hydroxylated (101) face of α-cristobalite SiO2 with 4.9 OH nm⁻² present as single silanols, band of the symmetric C-H stretch of CH2 bonded to C and Si (one mode per cell) at the reacting site after the step O-H* + Si(nPr)(OMe)3 → O-Si(nPr)(OMe)2* + MeOH, 1.6 nm² per periodic cell; PBEsol (remark: not checked against measurements; the product may have lower forms; rough, from few k-points); I_IR per cell (in-plane, x + y): 4.5 km/mol
InSb-I, F_i, chemical potentials referenced to the elemental phases; r²SCAN+rVV10 with HSE06 band edges (remark: an unsure finite-size correction; a lower state may be missing; not checked against measurements); formation energy with the Fermi level at midgap: -2.63 eV; defect charge state q (E_F at midgap): -1 e
cleavage of bromine from surface-bound WBr4, with WBr3 and Br both staying adsorbed, on tetragonal WSi2(112) terminated by silicon; harmonic transition-state theory on RPBE//rev-vdW-DF2 (remark: the saddle has no imaginary mode on a rigid slab; the saddle is mainly another motion than the bond's breaking; further bonds break past the saddle); log10 of the reverse reaction rate per site in s⁻¹ at unit coverages and 300 °C: -8.7
Si(100)-(2×1):H with one H per dimer atom, reaction Si-H* + TiBr4 → Si-Br* + TiHBr3, cell footprint 1.18 nm², gas pressure set to 10 Pa; transition-state theory on r²SCAN+rVV10 (remark: this method missed its lab check on sticking probabilities); common logarithm of the net per-site reaction rate in s⁻¹ at 150 °C, competition from other reactions ignored: -9.4; common logarithm of the net per-site reaction rate in s⁻¹ at 250 °C, competition from other reactions ignored: -7.7; common logarithm of the net per-site reaction rate in s⁻¹ at 350 °C, competition from other reactions ignored: -6.6; common logarithm of the net per-site reaction rate in s⁻¹ at 450 °C, competition from other reactions ignored: -5.7
amorphous Ga2O3, O atom (bonded to 3 Ga; 3.56 Å from the defect) at an O vacancy holding one H (charge +1; as H on metal; the missing O was bonded to 3 Ga; nearest metals Ga at 1.7 Å, Ga at 1.8 Å, Ga at 2.4 Å, Ga at 3.0 Å and Ga at 3.1 Å); r2SCAN (remark: such values missed their lab check; a learned potential made the glass; includes a lasting rearrangement of the glass); C_Q (e²qQ/h) of ¹⁷O: 5.46 MHz; electric-field-gradient (EFG) asymmetry η: 0.25
HfZrO4 (Pc), W on Hf's site next to interstitial O, an ordered alloy, in its lowest form at each charge; DD-r²SCAN (remark: not checked against measurements); relaxation volume for q = +2, E_F at the VBM: 1.7 Å³; relaxation volume at charge +2, Fermi level at the bottom of the conduction band: 6.0 Å³; slope of defect formation energy vs. (001) biaxial tensile strain, charge state +2, Fermi level at VBM: 47 meV/%; strain derivative of the defect formation energy under uniaxial tension along [100], charge state +2, Fermi level at the VBM: -56 meV/%
ZnGaInO4 (P2/m), Ir_Ga, cation-ordered cell, M = 1 μB at charge +3, M = 0 μB at charge +2; r2SCAN (remark: one charge would lose its carrier to a band; such barriers missed their lab check, and real ones can be far lower); classical electron capture barrier at charge +3 from the configuration coordinate diagram: 0.80 eV; classical hole capture barrier at charge +2 from the configuration coordinate diagram: 0.46 eV
amorphous indium gallium zinc oxide with an atomic ratio of In:Ga:Zn = 3:1:1, In atom (with a share of the trapped electrons; neighbours O at 2.04, 2.06, 2.17 and 2.36 Å; nearest metal Ga at 2.66 Å; 1.77 Å from the defect) at an O vacancy (charge 0; the missing O was bonded to 3 In and 1 Ga; nearest metals Ga at 1.6 Å, In at 1.8 Å, In at 2.4 Å, In at 2.7 Å and In at 3.4 Å); HSE06 on r²SCAN geometries (remark: such values missed their lab check, which had only other elements; a learned potential made the glass); QCC C_Q for In-115: -233 MHz; electric-field-gradient (EFG) asymmetry η: 0.63
amorphous indium gallium zinc oxide with an atomic ratio of In:Ga:Zn = 5:1:3, In atom (bonded to 5 O; to 6 O without the defect; 2.49 Å from the defect) at an O vacancy holding one H (charge +1; as H on metal; the missing O was bonded to 3 In and 1 Zn; nearest metals In at 1.9 Å, In at 2.5 Å, In at 2.5 Å, Zn at 2.6 Å and In at 3.3 Å); HSE06 on r²SCAN geometries (remark: such values missed their lab check, which had only other elements; a learned potential made the glass; includes a lasting rearrangement of the glass); QCC C_Q for In-115: 239 MHz
dissociation of adsorbed CHOH into adsorbed HCO and H on Co(0001); optB88-vdW//rev-vdW-DF2 (remark: not checked against measurements); reaction energy relative to isolated adsorbed species, without coadsorbate interactions: -0.56 eV
Ge (Fd-3m), substitutional Zn on the Ge site at the 90° Shockley partial dislocation, Burgers vector 1/6⟨112⟩, line along ⟨110⟩, glide plane (111), core structure: glide set, with the double-period reconstruction, one defect per 16.1 Å of line; r2SCAN (remark: not checked against measurements); charge transition level ε(0/-2) at the dislocation core, relative to the bulk VBM: 0.05 eV
HCl adsorbed on fluorinated hexagonal La2O3(0001), with 15.0 F per nm², adsorbed without dissociation, 0.83/nm²; r²SCAN+rVV10 (remark: one of several forms of this termination; the surface is metastable, as it has a lower form; at best metastable, as a reacted form is lower in r2SCAN+rVV10); substrate deformation energy E_def,sub: 0.05 eV; deformation energy of the adsorbate: 0.01 eV; interaction energy (E_int) of the distorted fragments, adsorbate and surface: -0.49 eV; nonlocal dispersion contribution to the adsorption energy: -0.11 eV; ΔZPE_ads: 0.05 eV; highest-frequency harmonic mode of the adsorbate: 2678 cm⁻¹